Computed values

r2SCAN+rVV10 predicts that wurtzite AlN with Sr on 12.5% of the cation sites and Ge on 12.5% of the cation sites (stress-free, one quasi-random Al36Sr6Ge6N48 cell) has an effective coordination number of nitrogen of 3.5 and an average bond length of N of 1.903 Å.
r2SCAN+rVV10 predicts that Zn-Zr co-doped wurtzite GaN with 12.5% Zn and 12.5% Zr on the cation sites (fully relaxed, single Ga<sub>36</sub>Zn<sub>6</sub>Zr<sub>6</sub>N<sub>48</sub> SQS) has an effective coordination number of nitrogen of 3.9 and an average bond length of N of 1.972 Å.
r2SCAN+rVV10 predicts that zinc blende Al0.83Sc0.17N with Lu on 8.33% of the cation sites (stress-free, one quasi-random Al36Sc8Lu4N48 cell) has an effective coordination number of nitrogen of 3.8 and an average bond length of N of 1.937 Å.
r2SCAN+rVV10 predicts that Zn-Ta co-doped wurtzite AlN with 25% Zn and 12.5% Ta on the cation sites (fully relaxed, single Al<sub>30</sub>Zn<sub>12</sub>Ta<sub>6</sub>N<sub>48</sub> SQS) has an effective coordination number of nitrogen of 3.8 and an average bond length of N of 1.925 Å.
r2SCAN+rVV10 gives Ca-Zr co-doped wurtzite GaN with 8.33% Ca and 8.33% Zr on the cation sites ((0001) film, biaxial strain ε = +2%, one quasi-random cation arrangement in a Ga<sub>40</sub>Ca<sub>4</sub>Zr<sub>4</sub>N<sub>48</sub> cell) an effective coordination number of nitrogen of 3.8 and an average bond length of N of 1.987 Å.
r2SCAN+rVV10 gives ZrO<sub>2</sub>:Ta,N (P21/c monoclinic) with 6.25% cation-site Ta and 3.12% anion-site N (fully relaxed, single Zr<sub>30</sub>Ta<sub>2</sub>O<sub>62</sub>N<sub>2</sub> SQS) an effective coordination number of nitrogen of 3.6 and an average bond length of N of 2.126 Å.
r2SCAN+rVV10 gives Zn-Mo co-doped wurtzite GaN with 25% Zn and 8.33% Mo on the cation sites (fully relaxed, single Ga<sub>32</sub>Zn<sub>12</sub>Mo<sub>4</sub>N<sub>48</sub> SQS) an effective coordination number of nitrogen of 3.8 and an average bond length of N of 1.950 Å.
r2SCAN+rVV10 predicts that Ca/Hf co-doped zinc-blende GaN (16.7% Ca and 16.7% Hf, as fractions of cation sites) (fully relaxed, single Ga<sub>32</sub>Ca<sub>8</sub>Hf<sub>8</sub>N<sub>48</sub> SQS) has an effective coordination number of nitrogen of 3.6 and an average bond length of N of 1.996 Å.
r2SCAN+rVV10 gives halite-structured Al<sub>0.67</sub>Sc<sub>0.33</sub>N with a cation-site Be occupancy of 12.5% and compensating nitrogen vacancies making up 4.17% of the N sublattice (fully relaxed, single Al<sub>26</sub>Sc<sub>16</sub>Be<sub>6</sub>N<sub>46</sub> SQS) an effective coordination number of nitrogen of 4.9 and an average bond length of N of 2.020 Å.
r2SCAN+rVV10 predicts that zinc blende GaN with Zn on 16.7% of the cation sites and Ti on 16.7% of the cation sites (stress-free, one quasi-random Ga32Zn8Ti8N48 cell) has an effective coordination number of nitrogen of 3.9 and an average bond length of N of 1.952 Å.
r2SCAN+rVV10 gives wurtzite Al0.67Sc0.33N with B on 8.33% of the cation sites ((0001) film at -2% biaxial strain, one quasi-random Al28Sc16B4N48 cell) an effective coordination number of nitrogen of 3.1 and an average bond length of N of 1.829 Å.
r2SCAN+rVV10 gives halite-structured Al<sub>0.75</sub>Sc<sub>0.25</sub>N with a cation-site Be occupancy of 6.25% and compensating nitrogen vacancies making up 2.08% of the N sublattice (fully relaxed, single Al<sub>33</sub>Sc<sub>12</sub>Be<sub>3</sub>N<sub>47</sub> SQS) an effective coordination number of nitrogen of 5.5 and an average bond length of N of 2.048 Å.